At the r2SCAN molecular dynamics level, the recoil ejection of As from the surface of pristine GaAs(110) (10.06 eV recoil of the topmost As atom (3 As-Ga bonds to the surface) at 50° to the outward normal, random open azimuth, 1.35 nm² supercell, 0 K, one trajectory) shows a magnetic moment within the As's atomic spheres (at 15.84 fs) of 0.00 μB, a magnetic moment within the As's atomic spheres (at 32.37 fs) of 0.00 μB, a magnetic moment within the As's atomic spheres (at 48.48 fs) of 0.70 μB, a magnetic moment within the As's atomic spheres (at 65.7 fs) of 0.82 μB, a magnetic moment within the As's atomic spheres (at 86.68 fs) of 0.95 μB and a magnetic moment within the As's atomic spheres (at 112.17 fs) of 1.09 μB.